DFT results

formula & symmetry & method & crystal density [g/cm³] & formation energy with respect to competing phases [meV per atom] & cohesive energy Ec [eV per atom] & density of states at the Fermi level [per eV per atom] \\
\hline
ScNb2Pd & P4/mmm, no. 123 & DFT-r2SCAN & 7.67 & 259 & 5.44 & 1.10 \\